First-principles data

Task: estimate the r2SCAN result for Lu2N8Sc4W (space group Imm2, No. 44).
Answer: net magnetization 0.0 μ_B/atom

Q: What does r2SCANh give for YAl2N3 (space group Cmc21)?
A: The computed E_gap is 3.3 eV.

Task: estimate the r2SCAN result for La3YSi4O14 (space group P1).
Answer: net magnetization 0.0 μ_B/atom

Q: What does r2SCAN+rVV10 give for niobium trisulfide (space group P21/m, No. 11)?
A: The ΔH_f is -0.9 eV atom⁻¹.

Task: estimate the r2SCAN result for La2O12Sr3Te2 (100) (space group P21/c, No. 14).
Answer: surface energy per unit area 0.9 J/m2

Task: estimate the r2SCAN result for In3O2Sr7 (space group Cmmm, No. 65).
Answer: density 4.80 g/cm^3, formation energy ΔE_cp relative to the most competing phases 6 meV/atom, cohesive energy (E_coh) 3.43 eV atom⁻¹ and density of states at the Fermi level 0.32 per eV per atom

Task: estimate the PBEsol result for Hf2ReZn (space group Fm-3m, No. 225).
Answer: ΔH_f -0.3 eV atom⁻¹

Task: estimate the r2SCAN+rVV10 result for CsH2RbSSe (space group Pm, No. 6).
Answer: ΔH_f -0.9 eV atom⁻¹

Q: What does HSE06 give for calcium uranate (space group Cmmm, No. 65)?
A: The computed E_gap is 3.8 eV.

Q: What does r2SCAN give for Be3Ni (space group Pm-3m, No. 221)?
A: The bulk modulus B_0 is 159 GPa.

Task: estimate the r2SCAN+rVV10 result for PTe2V2 (space group R-3m, No. 166).
Answer: ΔH_f -0.6 eV atom⁻¹

Task: estimate the r2SCAN result for wurtzite zinc telluride (10-10) (space group P63mc, No. 186).
Answer: surface energy per unit area 0.3 J/m2
In experiments on ZnTe (F-43m), the surface energy is 0.56 J/m² ((110) face, fracture energy, fracture experiments).

Task: estimate the r2SCAN result for AlGaNi (space group F-43m, No. 216).
Answer: ΔH_f -0.4 eV atom⁻¹

Q: What does r2SCAN give for NP-LaPtSn?
A: The net magnetization is 0.0 μ_B/atom.

Q: What does r2SCAN+rVV10 give for lead fluoroiodide (space group P4/nmm, No. 129)?
A: The ΔH_f is -1.7 eV atom⁻¹.

Q: What does HSE06 give for K27Li4NaSi32 (space group R3, No. 146)?
A: The computed minimum vertical gap between the valence and conduction bands is 2.24 eV.